Calculated properties

With r2SCAN, we obtain for a Ga dangling bond with two As and one O back-bond near the Al2O3/cation-terminated In0.5Ga0.5As(001) interface (0.5 Å into the In0.5Ga0.5As from interface 1, the upper cation-terminated (001) face of In0.5Ga0.5As against Al2O3, total charge 0, reaction: Ga-H + H2O → Ga-OH + H2) (remark: one path at one site in one model; not checked against measurements) a forward reaction barrier of 1.16 eV.
With r2SCAN, we obtain for an N dangling bond (backed by two Si) near the interface of Si3N4 on Si(001) (1.6 Å into the amorphous Si3N4 from interface 1, total charge -1, reaction: N-H + H in a bond of the channel → bare N + H2) (remark: one path at one site in one model; the bonds that change differ from those named; not checked against measurements) a forward reaction barrier of 2.28 eV, an ETS − EFS of 0.54 eV and a ΔE = E_final − E_initial of 1.74 eV.
Calculations on GeO2/Ge(001) interface with a nearby oxygen vacancy (5.1 Å into the amorphous GeO2 from interface 2, total charge 0, reaction: Ge-Ge + HF → Ge-F + H-Ge) with HISS (remark: one path at one site in one model; may include a change elsewhere in the stack; not checked against measurements) yield a forward reaction barrier of 1.16 eV, an ETS − EFS of 2.34 eV and a ΔE = E_final − E_initial of -1.18 eV.
With HSE06, we obtain for an O vacancy near the interface of SiO2 on Si0.75Ge0.25(001) strained to Si (5.7 Å into the amorphous SiO2 from interface 1, total charge 0, reaction: Si-Si + a free H atom → Si• + H-Si, or a bridge of H) (remark: one path at one site in one model; may include a change elsewhere in the stack; not checked against measurements) a forward reaction barrier of 0.04 eV, an ETS − EFS of 1.78 eV and a ΔE = E_final − E_initial of -1.74 eV.
With r2SCAN, we obtain for an O monovacancy close to the am-Al2O3/beta-Ga2O3(-201) heterointerface (0.7 Å into the amorphous Al2O3 from interface 2, total charge +2, reaction: H in the O vacancy + H on a nearby anion → the vacancy + H2) (remark: one path at one site in one model; the reactants have a lower arrangement; not checked against measurements) a forward reaction barrier of 0.43 eV and a ΔE = E_final − E_initial of 0.28 eV.
With HSE06, we obtain for an interfacial Si dangling bond (O₂Si back-bonds) at the Si(111)/SiO2 interface (1.4 Å into the amorphous SiO2 from interface 1, total charge -1, reaction: Si-H + H in a bond of the channel → bare Si + H2) (remark: one path at one site in one model; the bonds that change differ from those named; a lower spin state wasn't relaxed; this method missed its lab check) a forward reaction barrier of 1.73 eV, an ETS − EFS of 0.33 eV and a ΔE = E_final − E_initial of 1.39 eV.
With r2SCAN, we obtain for an N vacancy near the interface of SiO2 on the polar faces of Al0.25Ga0.75N (0.7 Å into the Al0.25Ga0.75N from interface 2, the N face, (000-1), of Al0.25Ga0.75N against SiO2, total charge +1, reaction: among the atoms of the N vacancy + H2, a step that breaks Al-H, Ga-H, Ga-H and Si-H and forms Al-H, Ga-H, Ga-H and Si-H) (remark: one path at one site in one model; a more direct path may be much lower; not checked against measurements) a forward reaction barrier of 2.78 eV and an ETS − EFS of 2.78 eV.
With r2SCAN, we obtain for a C3≡Si• dangling bond near the SiO2/4H-SiC(1-100) interface (0.2 Å into the 4H-SiC from interface 1, total charge 0, reaction: Si• + HF → Si-F + H) (remark: one path at one site in one model; the released atom ends up bonded, not free; a higher saddle may be missing; not checked against measurements) a forward reaction barrier of 0.85 eV.
With r2SCAN+rVV10, we obtain for regular Si-O bonding site near the all-amorphous interface of La2O3 on SiO2 (2.7 Å into the amorphous SiO2 from interface 1, total charge 0, reaction: Si-O + HCl → Si-Cl + H-O) (remark: one path at one site in one model; not checked against measurements) a forward reaction barrier of 2.91 eV, an ETS − EFS of 3.40 eV and a ΔE = E_final − E_initial of -0.49 eV.
With RPBE, we obtain for V_O near the interface of orthorhombic Hf0.5Zr0.5O2 with its (100) face on amorphous SiO2 (0.3 Å into the orthorhombic Hf0.5Zr0.5O2 from interface 2, total charge 0, reaction: the O vacancy + H2 → 2 H on its cations) (remark: one path at one site in one model; may include a change elsewhere in the stack; not checked against measurements) a forward reaction barrier of 1.50 eV, an ETS − EFS of 1.19 eV and a ΔE = E_final − E_initial of 0.31 eV.
Calculations on an O vacancy near the SiO2/polar-GaN interfaces (1.1 Å into the amorphous SiO2 from interface 2, the N face, (000-1), of GaN against SiO2, total charge 0, reaction: Si-Si + a free H atom → Si• + H-Si, or a bridge of H) with HSE06 (remark: one path at one site in one model; not checked against measurements) yield a forward reaction barrier of 0.67 eV, an ETS − EFS of 1.74 eV and a ΔE = E_final − E_initial of -1.06 eV.
Calculations on a normal Hf-O bond near the interface of a-HfO2 on a WS2 monolayer (2.2 Å into the amorphous HfO2 from interface 1, total charge 0, reaction: Hf-O + HF → Hf-F + H-O) with HISS (remark: one path at one site in one model; the start was held apart, and is no minimum; a doubtful saddle; no saddle lies above both ends; not checked against measurements) yield a forward reaction barrier of 0.00 eV.